{"compound": "a Ga vacancy near the interface of SiO2 on the polar faces of Al0.25Ga0.75N", "system": "5.8 Å into the Al0.25Ga0.75N from interface 1, the metal face, (0001), of Al0.25Ga0.75N against SiO2, at a site bonded to 4 N", "method": "r²SCAN", "remark": "one site in one model; one charge is only metastable; the defect moves or rebonds away from this site; not converged with the cell's size; an unsure charge correction; the same calculation in HSE06 missed its lab check", "Et − Ev (+4/+3), Al0.25Ga0.75N [eV]": -0.23}
{"compound": "Ga dangling bond (backed by three N) with added NH2 near the interface of Al2O3 on Al0.25Ga0.75N(0001)", "system": "0.8 Å into the Al0.25Ga0.75N from its (0001) gallium-face interface with Al2O3 (interface 1)", "method": "r²SCAN", "remark": "one site in one model; the glass itself may hold the carrier; a lower structure may be missing; the passivant also bonds to other atoms; its depth differs with its charge; the same calculation in HSE06 missed its lab check", "Et − Ev (+2/0), Al0.25Ga0.75N [eV]": 0.07}
{"compound": "interstitial H near the interface of Si3N4 on the polar faces of Al0.25Ga0.75N", "system": "2.0 Å into the amorphous Si3N4 from interface 2, the N face, (000-1), of Al0.25Ga0.75N against Si3N4, bonded to 1 N at charge +1, bonded to 1 N at charge -1", "method": "r²SCAN", "remark": "one site in one model; a metastable level in HSE06; includes a wider rearrangement of the stack; the defect moves or rebonds away from this site; the H stays a proton, with its electrons on the stack's own atoms; not converged with the cell's size; the same calculation in HSE06 missed its lab check", "Et − Ev (0/-1), Al0.25Ga0.75N [eV]": 0.76}